Simulation summary

GGA-PBEsol predicts that Ag6 Ba2 Pb1 Sn1 (space group Amm2) has a bulk modulus B of 54 GPa.

GGA-PBEsol predicts that Ag2Al2Se2TeS (space group P1) has a bulk modulus B of 44 GPa.

PET-OMat-S (machine-learned potential) gives I6 K3 Y1 (space group R-3) a bulk modulus B of 9 GPa.

MACE-MPA-0 (machine-learned potential) predicts that Ge1 La1 N1 O2 (space group Imma) has a bulk modulus B of 158 GPa.